First-principles data

HSE06 (relaxed in HSE06) run on H interstitial in 4:2:3 (In:Ga:Zn) amorphous In-Ga-Zn oxide, E_F at CBM, ½H2 as reference state, 168-atom structure no. 4 (remark: a learned potential made the glass; not checked against measurements) finished: formation energy of the most favorable site in the +1 charge state = -1.45 eV, E_form at the most stable site (q = -1, hydride only for q = -1) = 0.58 eV
DD-PBE0 run on hydrogen interstitial (H_i) in a-InGaZnO4 quenched at a rate of 270 K/ps, E_F at CBM, ½H2 as reference state, 168-atom structure no. 8 (remark: a learned potential made the glass; not checked against measurements; includes a lasting rearrangement of the glass) finished: formation energy of the charge -1 defect at its most stable site as an OH group with two electrons trapped alongside = -0.73 eV
DD-PBE0 run on oxygen vacancy (V_O) in amorphous indium gallium oxide with In:Ga = 2:1, E_F at CBM, ½O2 as reference state, 180-atom structure no. 4 (remark: a learned potential made the glass; not checked against measurements) finished: formation energy of the most favorable site in the +2 charge state = 2.20 eV, formation energy of the most favorable site in the 0 charge state = 2.79 eV
HSE06 run on a-Ga-Zn-O (Ga:Zn = 2:1) containing an H_i defect, E_F at CBM, ½H2 as reference state, 168-atom structure no. 2 (remark: a learned potential made the glass; not checked against measurements) finished: formation energy of the most favorable site in the +1 charge state = -0.51 eV, E_form at the most stable site (q = -1, hydride only for q = -1) = 0.22 eV
r2SCAN run on oxygen vacancy (V_O) in amorphous indium gallium oxide with In:Ga = 1:5, E_F at CBM, ½O2 as reference state, 180-atom structure no. 4 (remark: a learned potential made the glass; not checked against measurements) finished: formation energy of the most favorable site in the 0 charge state = 2.88 eV
HSE06 (relaxed in HSE06) run on a-In-Ga-O (In:Ga = 1:1) containing an H_i defect, E_F at CBM, ½H2 as reference state, 180-atom structure no. 4 (remark: a learned potential made the glass; not checked against measurements) finished: formation energy of the most favorable site in the +1 charge state = -1.14 eV, E_form at the most stable site (q = -1, hydride only for q = -1) = 0.53 eV
HSE06 run on interstitial H in amorphous In-Ga-Zn oxide (In:Ga:Zn = 1:1:4), 156-atom sample no. 6, Fermi level at the conduction band minimum, against ½H2 (remark: a learned potential made the glass; not checked against measurements) finished: formation energy of the most favorable site in the +1 charge state = -0.99 eV, E_form at the most stable site (q = -1, hydride only for q = -1) = 0.65 eV, formation energy of the charge -1 defect at its most stable site as an OH group with two electrons trapped alongside = 0.44 eV
DD-PBE0 run on H interstitial in 2:3:1 (In:Ga:Zn) amorphous In-Ga-Zn oxide, E_F at CBM, ½H2 as reference state, 174-atom structure no. 8 (remark: a learned potential made the glass; not checked against measurements) finished: formation energy of the most favorable site in the +1 charge state = -0.56 eV, E_form at the most stable site (q = -1, hydride only for q = -1) = 0.11 eV, formation energy of the charge -1 defect at its most stable site as an OH group with two electrons trapped alongside = -0.49 eV